Simulation summary

- Co3GaMn2S8 (space group R-3m): DFT (PBEsol) (remark: not the ground state) formation energy -0.5 eV/atom
- Eu2SiN2O2 (space group P-3m1): DFT (PBEsol) formation energy -1.6 eV/atom
- AlAu2Mg (space group Fm-3m): RPA@r2SCAN formation energy -0.5 eV/atom
- ordered Hf0.5Ti0.5VSeTe3 (space group P1): r2SCAN+D3(BJ) formation energy -0.8 eV/atom
- Ta3W4 (space group I4/mmm): mBEEF (remark: doubtful: it includes the strain energy of another functional's geometry) formation energy -0.1 eV/atom
- Mg3Pb4S7 (space group R-3m): r2SCAN meta-GGA formation energy -1.0 eV/atom
- CaPdMn (space group Imma): HSE06 hybrid DFT (remark: not the ground state; doubtful: it includes the strain energy of another functional's geometry) formation energy -0.4 eV/atom
- Au3C6KN6Pt (space group P312): BEEF-vdW (remark: doubtful: a missing or small moment may come from starting with too little spin, or none) formation energy 0.3 eV/atom